First-principles data

compound, space group, case, theory, result
B3N2Sb, "P3m1, #156", -, r2SCAN meta-GGA, DOS near EF (about ±0.2 eV) 0.143 states/eV per atom
Ir4Nb3TaLa2, "C222, #21", -, DFT (PBEsol), DOS near EF (about ±0.2 eV) 0.649 states/eV per atom
PtPdScY, "Amm2, #38", on the lattice of YScPdCu, rMS-RPBEl, DOS near EF (about ±0.2 eV) 0.689 states/eV per atom; mean Fermi velocity ⟨vF⟩ 4.267 10⁵ m/s
Pd3Si2, "P-3m1, #164", -, DFT (PBEsol), DOS near EF (about ±0.2 eV) 0.493 states/eV per atom; G_VRH 33.58 GPa; E_VRH 94.54 GPa; elastic stiffness c11 236.4 GPa; elastic stiffness c12 142.8 GPa; elastic stiffness c13 143.9 GPa
ordered Sn0.5Ge0.2Si0.3, "R3m, #160", -, OFR2, DOS near EF (about ±0.2 eV) 0.143 states/eV per atom
Zn3Au, "P63/mmc, #194", -, r²SCAN+SOC, DOS near EF (about ±0.2 eV) 0.212 states/eV per atom
Au2ReTi3, "P4/mmm, #123", -, HSE06 hybrid DFT, DOS near EF (about ±0.2 eV) 0.444 states/eV per atom; spin polarisation in the vicinity of the Fermi level 3.90 %; G_VRH 71.02 GPa; E_VRH 184.8 GPa; elastic stiffness c11 274.2 GPa; elastic stiffness c12 130.3 GPa
PdCu3, P63/mmc, -, HSEsol, DOS near EF (about ±0.2 eV) 0.238 states/eV per atom
Fe2YSiP, "I4mm, #107", -, r²SCAN+rVV10, DOS near EF (about ±0.2 eV) 0.483 states/eV per atom
Ta3Au, Pm-3n, on the lattice of Hf3Au, DFT (PBEsol), DOS near EF (about ±0.2 eV) 1.541 states/eV per atom
Nb2Mn3Ge, R-3m, -, HSE06 hybrid DFT, DOS near EF (about ±0.2 eV) 0.521 states/eV per atom; spin polarisation in the vicinity of the Fermi level -5.78 %; largest on-site spin moment 4.077 μB
In3CdBa, "I-4m2, #119", +1% uniaxial strain along [100], r²SCAN+SOC, DOS near EF (about ±0.2 eV) 0.324 states/eV per atom
AuTa, "P4/nmm, #129", -, MS-B86bl, DOS near EF (about ±0.2 eV) 0.751 states/eV per atom; mean Fermi velocity ⟨vF⟩ 5.250 10⁵ m/s
AgCd, "P4/nmm, #129", -, r2SCAN meta-GGA, DOS near EF (about ±0.2 eV) 0.250 states/eV per atom; mean Fermi velocity ⟨vF⟩ 13.13 10⁵ m/s; orientationally averaged unscreened plasma frequency 8.955 eV; intraband plasma frequency ωp (E ∥ ab) 9.179 eV; c-axis Drude plasma frequency 8.491 eV; direction-averaged ρλ 9.497 10⁻¹⁶ Ω m²
PtIrScZn, "F-43m, #216", -, SCAN+rVV10, DOS near EF (about ±0.2 eV) 0.215 states/eV per atom; mean Fermi velocity ⟨vF⟩ 4.898 10⁵ m/s
V4AlC2P, P-6m2, -, r2SCAN meta-GGA, DOS near EF (about ±0.2 eV) 0.448 states/eV per atom